Simulation summary

Fe2GeO4 [I41/a], at 300 K / r2SCAN+U / median free path (heat carriers): 45 nm / median speed (heat carriers): 3.4 km/s / median lifetime (heat carriers): 13 ps
BaSrMgSbAs [Cmc21], at 300 K / r2SCAN+rVV10 / median free path (heat carriers): 23 nm / median speed (heat carriers): 1.8 km/s / median lifetime (heat carriers): 12 ps